Crystal	Symmetry	System	Functional	Remark	Result
gas-phase electron-impact dissociative ionization Mo(C6H6)(CO)3 + e⁻ → C6H6⁺ + Mo(CO)3 + 2e⁻	-	-	r2SCAN-D4//ωB97X-D3(BJ)	not checked against measurements	thermochemical threshold energy at 0 K 11.51 eV
amorphous In-Zn oxide (In:Zn = 1:5)	-	Zn atom (bonded to 3 O and 1 H; to 4 O without the defect; 1.84 Å from the defect) at an O vacancy holding one H (charge +1; as H on metal; the missing O was bonded to 1 In and 3 Zn; nearest metals Zn at 1.9 Å, Zn at 2.0 Å, In at 2.4 Å, Zn at 2.8 Å and Zn at 3.1 Å)	DFT (r2SCAN)	such values missed their lab check; a learned potential made the glass; the sign means little, as η is near 1	quadrupole coupling C_Q of ⁶⁷Zn -28.1 MHz; field-gradient asymmetry η 0.97
bare beta-Ga2O3(010)	-	reaction Ga* + WF6(g) → [1 W in Ga's place, with 3 F adsorbed]* + GaF3(g) at a top Ga atom (originally bonded to 3 O), 1.37 nm² surface cell	r2SCAN+rVV10	not checked against measurements; the surface is metastable, as it has a lower form	reaction energy of the conversion -3.14 eV
Si2H6* dissociation to 2 SiH3* on the Mo(110) surface covered with 4.5 N(CH3)2 per nm²	-	surface cell area 1.12 nm²	harmonic transition-state theory on r2SCAN+rVV10//rev-vdW-DF2	the same calculation in rev-vdW-DF2 missed its lab check on clean surfaces' barriers; only an estimate, as no saddle converged	log10 of the reaction probability per collision from the gas (300 °C, if the layer doesn't block it) -8.8
Ta(NH2)I2* dissociation into TaI2* + NH2* on the nitrogen-terminated (10-11) surface of ε-TaN	-	-	r2SCAN+rVV10//rev-vdW-DF2	this method puts whole depositions too far uphill	reaction energy (each species adsorbed separately) -0.42 eV
the reaction C2H5* → CH3* + CH2* on Al/Rh-terminated RhAl(110)	-	-	optB88-vdW//rev-vdW-DF2	not checked against measurements	reaction energy (each species adsorbed separately) 0.66 eV
erbium-doped HfO2 in the polar Pca2_1 phase, Er on 6.25% of cation sites with compensating V_O on 1.56% of O sites	-	stress-free boundary conditions, one quasirandom Hf30Er2O63 simulation cell, whole-cell polarization switching that swaps polar and spacer layers	DFT (PBEsol)	not checked against measurements; another path to the same state is lower	switching barrier 94.0 meV per formula unit
Ir(CO)2* fragmentation step giving Ir(CO)* + CO* on an IrAl(110) slab with an Al/Ir mixed termination	-	-	RPBE//rev-vdW-DF2	this method puts whole depositions too far uphill	reaction energy (each species adsorbed separately) 0.02 eV
InGaZnO4 in a low-density amorphous state at 4.75 g/cm³	-	O atom (bonded to 1 In, 2 Ga and 1 Zn at 1.84 to 2.35 Å), sample 6, generated by quenching, no defect introduced	LAK on r2SCAN geometries	such values missed their lab check; a learned potential made the glass	quadrupole coupling C_Q of ¹⁷O -3.34 MHz
Si3N4	-	primary Si recoil, β-Si3N4 phase, primary knock-on atom with 4 bonds to N, 182 atoms, T = 0 K, initial velocity tilted ~3° from [-1010] and at 55° to one of its bond vectors, aimed 0.9 Å off the N atom 3.2 Å ahead	r2SCAN molecular dynamics	not checked against measurements; from the kinematics of one head-on collision with a free atom	minimum Xe ion energy to give the threshold recoil (for any lasting damage) 122 eV; minimum electron energy to give the threshold recoil (for any lasting damage) 579 keV
zinc-blende SiGe	F-43m	P on Ge's site next to a vacancy of Si, an ordered alloy, charge -2, spin 1/2, about Cs symmetry, nucleus: Ge with 4 Si at 2.41 to 2.44 Å, 4.19 Å from the atom with the most spin, mean of 2 alike	PBEsol on HSE06 geometries	-	net spin on the atom (in its Voronoi cell) 0.025 electrons
reaction Rh(CH2CHCHCH2)* + O* → Rh(CH2CHCCH2)* + OH* on the Rh(111) surface	-	-	rev-vdW-DF2	this method missed its lab check	activation barrier from the separately adsorbed reactants 1.35 eV
the gas-phase dissociative ionization e⁻ + InMe(NMe3) → InMe⁺ + NMe3 + 2 e⁻	-	-	r2SCAN-D4//ωB97X-D3(BJ)	not checked against measurements	thermochemical threshold energy at 0 K 7.77 eV
zero-bias MIM junction of FE Hf0.5Zr0.5O2(001) (Pca2_1) with Al(110) on both sides	-	8 cation planes thick, ordered alloy, fcc Al strained to fit the film, abrupt single-domain model, polarization counted from cubic fluorite, at the interface that the polarization points away from	r2SCAN+rVV10	not checked against measurements; the electrode is strained by up to 6.9%; an electrode reconstructed	areal density of contacts from the film's O to the electrode's Al 13.9 per nm²; shortest length of contacts from the film's O to the electrode's Al 1.76 Å; mean length of contacts from the film's O to the electrode's Al 1.86 Å; areal density of contacts from the film's Hf to the electrode's Al 8.8 per nm²; shortest length of contacts from the film's Hf to the electrode's Al 2.88 Å; mean length of contacts from the film's Hf to the electrode's Al 3.14 Å
amorphous In-Ga oxide (In:Ga = 1:1)	-	O atom (bonded to 2 In and 2 Ga at 1.89 to 2.51 Å), defect-free, quenched sample 2	HSE06 on r2SCAN geometries	such values missed their lab check; a learned potential made the glass	quadrupole coupling C_Q of ¹⁷O -3.15 MHz
isolated Ti⁰–Zn⁰ atom pair	-	pair energy minus the sum of the isolated-atom energies, lowest state found	scalar-relativistic r2SCAN	not checked against measurements	interaction energy (0.2 Å apart) 11979.3 eV; interaction energy (0.25 Å apart) 7275.1 eV; interaction energy (0.3 Å apart) 4692.2 eV; interaction energy (0.35 Å apart) 3199.3 eV; interaction energy (0.4 Å apart) 2281.9 eV; interaction energy (0.45 Å apart) 1632.5 eV
ferroelectric LiTaO3	R3c, no. 161	Si atom occupying an O lattice site	hybrid DFT (HSE06)	an unsure finite-size correction; the host's gap is unsure	transition level above valence band (+6/+4) 4.07 eV; transition level below conduction band (+6/+4) 1.41 eV
wurtzite ZnO	P63mc, no. 186	Co atom occupying a Zn lattice site, charge +1, spin 2, about Cs symmetry, nucleus: Zn with 4 O at 1.96 to 2.02 Å, 3.24 Å from the atom with the most spin	DD-PBE0 on HSE06 geometries	-	quadrupole coupling eQVzz/h of ⁶⁷Zn 11.0 MHz; net spin on the atom (in its Voronoi cell) 0.005 electrons
fcc Ir(111) substrate with a thin melt-and-quench IrO2 coating	-	41 atoms/nm² layer, averaged over 2 samples, 102 Å² surface cell	r2SCAN + Boltzmann transport	this method missed its lab check; a learned potential made the layer	diffuseness 1 - p of electron scattering (share of drift momentum lost, 0 if specular) 0.822; added resistivity times thickness per surface of a thick film 4.82 μΩ cm nm
pseudomorphic Ta/Rh(100)	-	-	r2SCAN+rVV10	this method missed its lab check on wetting	energy per atom to add monolayer 1 from the unstrained bulk metal (negative if it wets) -0.08 eV; energy per atom to add monolayer 2 from the unstrained bulk metal -0.12 eV; energy per atom to add monolayer 3 from the unstrained bulk metal 0.27 eV; change in surface energy from the first monolayer, against the bulk metal -0.19 J/m²; binding energy per atom of the first monolayer against free atoms (positive if bound) 8.39 eV; energy per atom to bury the first monolayer under the substrate's top layer -1.12 eV
gaseous 2,2,6,6-tetramethyl-3,5-heptanedione (enol) (Hthd)	-	C atom (bonded to 3 H and C; C-C 1.53 Å), molecule in isolation	PBEsol ΔSCF on r2SCAN+rVV10 geometries	-	core-level C 1s binding energy (from the vacuum level, calibrated to one measured line) 290.18 eV; core-level C 1s binding-energy shift (relative to C bonded to 4 H in gaseous CH4) -0.66 eV
isolated O⁰–Sb⁰ atom pair	-	classical trajectories on the repulsive branch of the lowest potential curve found, at the stated c.m. energy	scalar-relativistic MP2	not checked against measurements	momentum-transfer cross section (at 100 eV) 3.13 Å²; momentum-transfer cross section (at 300 eV) 1.85 Å²; momentum-transfer cross section (at 1000 eV) 0.904 Å²; momentum-transfer cross section (at 3000 eV) 0.411 Å²
a bilayer of GaSe-type Ga2SSe (Se-Ga-Ga-S from the bottom) on H-MoTe2 in AbA CbbC stacking	-	sites lettered from the bottom, anions in capitals, strained to a common lattice	DFT (LDA)	not checked against measurements	energy relative to AbA BaaB stacking 25.25 meV per unit cell; interlayer spacing between the facing atomic planes 3.316 Å; electrostatic potential step (vacuum above minus below) -157.1 mV; interlayer shear mode of rigid layers 11.9 cm-1; interlayer breathing mode of rigid layers 23.0 cm-1
amorphous SiO2 with 4.1 Si-CH3 per nm²	-	reaction MoCl5 → MoCl4* + Cl* (opening one of the surface's Si-O bonds), 1.45 nm² cell, gas at 10 Pa	transition-state theory on HSE06-D3(BJ)//r2SCAN+rVV10	r2SCAN+rVV10 missed its lab check on sticking probabilities; may include the release of crowding strain; one patch of a glass that a learned potential made; the product can fall back, so it assumes a further step that takes 1 s; the slab may have a lower form; with estimated vibrations	log10 of the net rate per site in s⁻¹, ignoring competing reactions (150 °C) -25.2; log10 of the net rate per site in s⁻¹, ignoring competing reactions (250 °C) -22.8; log10 of the net rate per site in s⁻¹, ignoring competing reactions (350 °C) -21.2; log10 of the net rate per site in s⁻¹, ignoring competing reactions (450 °C) -20.0